Calculated properties

TlFeS<sub>2</sub> in C2/m, (1 0 0) surface, film 10.1 angstroms in thickness / DFT (PBEsol) (remark: not the ground state; doubtful) / density of electronic states g(E) within roughly 0.2 eV on either side of the Fermi level 0.710 states/eV per atom